actinium cobalt manganese oxide Ac$_2$CoMnO$_6$ (C2/m), element: Co by PBEsol+U+V (U and V by linear response) -> largest moment of an atom by PBEsol+U+V 2.95 μB
BeMnSiO$_4$ (I$\bar{4}$), element: Mn by PBEsol+U+V (U and V by linear response) -> largest moment of an atom by PBEsol+U+V 4.18 μB
yttrium molybdenum oxide YMo$_3$O$_6$ (R3), element: Mo by PBEsol+U+V (U and V by linear response) -> largest moment of an atom by PBEsol+U+V 1.76 μB
Li3Fe2O5 (C2/m), element: Fe by PBEsol+U+V (U and V by linear response) -> largest moment of an atom by PBEsol+U+V 3.87 μB
potassium cobalt oxide KCoO$_2$ (I$\bar{4}$2d), element: Co by PBEsol+U+V (U and V by linear response) -> largest moment of an atom by PBEsol+U+V 2.70 μB
potassium copper gallium fluoride KCuGaF$_6$ (P$\bar{4}$2$_1$m), element: Cu by PBEsol+U+V (U and V by linear response) -> largest moment of an atom by PBEsol+U+V 0.79 μB
scandium tungsten oxide ScWO$_4$ (Pnc2), element: W by PBEsol+U+V (U and V by linear response) -> largest moment of an atom by PBEsol+U+V 0.37 μB
cesium chromium iodide Cs$_2$CrI$_4$ (Cmce), element: Cr by PBEsol+U+V (U and V by linear response) -> largest moment of an atom by PBEsol+U+V 3.82 μB